{"compound": "(100)-oriented In5P4As surface", "space_group": "No. 82", "system": "9.3 Å film", "method": "r2SCAN", "avg. NN distance r_NN [angstrom]": 2.517, "film thickness (nucleus to nucleus) [angstrom]": 8.950, "separation of the closest pair of atoms [angstrom]": 2.231}
{"compound": "(11-20)-oriented La5NS4 surface", "space_group": "No. 166", "system": "7.9 Å film", "method": "r2SCAN", "avg. NN distance r_NN [angstrom]": 2.709, "film thickness (nucleus to nucleus) [angstrom]": 6.341, "separation of the closest pair of atoms [angstrom]": 2.318}
{"compound": "Fe3CoNi", "system": "thin film exposing the (11-20) face, about 7 Å thick, with Al for the outermost Fe", "method": "PBEsol", "avg. NN distance r_NN [angstrom]": 2.403, "thickness between the outermost atoms [angstrom]": 6.439, "distance from a substituted site to the nearest host atom in the film [angstrom]": 2.394}
{"compound": "LaSc2Al3", "system": "thin film exposing the (110) face, about 12 Å thick (on the ordered crystal's own axes), with Ga for the outermost Al", "method": "PBEsol", "avg. NN distance r_NN [angstrom]": 2.921, "thickness between the outermost atoms [angstrom]": 10.16, "distance from a substituted site to the nearest host atom in the film [angstrom]": 2.807}
{"compound": "(100)-oriented Pt4Pd3Sb surface", "space_group": "No. 139", "system": "6.0 Å film", "method": "r2SCAN", "avg. NN distance r_NN [angstrom]": 2.714, "film thickness (nucleus to nucleus) [angstrom]": 4.322, "separation of the closest pair of atoms [angstrom]": 2.695}
{"compound": "CaCuAl", "space_group": "Pnma", "system": "(100) surface, 14.0 Å film", "method": "r2SCAN", "avg. NN distance r_NN [angstrom]": 2.637, "film thickness (nucleus to nucleus) [angstrom]": 13.19, "separation of the closest pair of atoms [angstrom]": 2.403}
{"compound": "(001)-oriented zinc oxide surface", "space_group": "No. 62", "system": "10.4 Å film", "method": "HSE06", "avg. NN distance r_NN [angstrom]": 1.892, "film thickness (nucleus to nucleus) [angstrom]": 7.865, "separation of the closest pair of atoms [angstrom]": 1.864}
{"compound": "(100)-oriented Ga3Al2As5 surface", "space_group": "No. 119", "system": "4.0 Å film", "method": "r2SCAN", "avg. NN distance r_NN [angstrom]": 2.388, "film thickness (nucleus to nucleus) [angstrom]": 2.954, "separation of the closest pair of atoms [angstrom]": 2.384}
{"compound": "(100)-oriented Y3Pt surface", "space_group": "No. 62", "system": "7.0 Å film", "method": "r2SCAN", "avg. NN distance r_NN [angstrom]": 2.803, "film thickness (nucleus to nucleus) [angstrom]": 5.758, "separation of the closest pair of atoms [angstrom]": 2.734}
{"compound": "Ni3Si", "space_group": "I4/mmm", "system": "(100) surface, 5.2 Å film", "method": "r2SCAN", "avg. NN distance r_NN [angstrom]": 2.360, "film thickness (nucleus to nucleus) [angstrom]": 3.661, "separation of the closest pair of atoms [angstrom]": 2.329}
{"compound": "(11-20)-oriented BaIrPtO6 surface", "space_group": "No. 149", "system": "7.9 Å film", "method": "HSE06", "avg. NN distance r_NN [angstrom]": 1.944, "film thickness (nucleus to nucleus) [angstrom]": 7.940, "separation of the closest pair of atoms [angstrom]": 1.711}
{"compound": "MoSi2", "system": "(101) film, about 12 Å thick, with Ge for the outermost Si", "method": "PBEsol", "avg. NN distance r_NN [angstrom]": 2.566, "thickness between the outermost atoms [angstrom]": 10.82, "distance from a substituted site to the nearest host atom in the film [angstrom]": 2.601}
{"compound": "(100)-oriented Hf2Zr3C5 surface", "space_group": "No. 12", "system": "19.0 Å film", "method": "r2SCAN", "avg. NN distance r_NN [angstrom]": 2.257, "film thickness (nucleus to nucleus) [angstrom]": 17.79, "separation of the closest pair of atoms [angstrom]": 2.136}
{"compound": "(101)-oriented La3ZnIn2 surface", "space_group": "No. 123", "system": "10.8 Å film", "method": "r2SCAN", "avg. NN distance r_NN [angstrom]": 3.127, "film thickness (nucleus to nucleus) [angstrom]": 9.677, "separation of the closest pair of atoms [angstrom]": 2.867}
{"compound": "Ru2CuAl3", "system": "(010) film, about 12 Å thick ({110} on the underlying cubic axes), with Co for the outermost Ru", "method": "PBEsol", "avg. NN distance r_NN [angstrom]": 2.493, "thickness between the outermost atoms [angstrom]": 10.51, "distance from a substituted site to the nearest host atom in the film [angstrom]": 2.368}
{"compound": "MgSc3Zn", "space_group": "Cmcm", "system": "(110) surface, 9.1 Å film", "method": "r2SCAN", "avg. NN distance r_NN [angstrom]": 2.901, "film thickness (nucleus to nucleus) [angstrom]": 7.945, "separation of the closest pair of atoms [angstrom]": 2.744}